Computed values

[optB86b-vdW] a bilayer of HfSSe (Se-Hf-S from the bottom) on GaSe midway between AbbA BcA and AbbA CaB stacking, sites lettered from the bottom, anions in capitals, strained to a common lattice (remark: not checked against measurements; sensitive to the choice of valence shells): relative energy (AbbA BcA stacking taken as zero) = 19.36 meV per unit cell, vertical distance between the nearest atomic planes of adjacent layers = 3.263 Å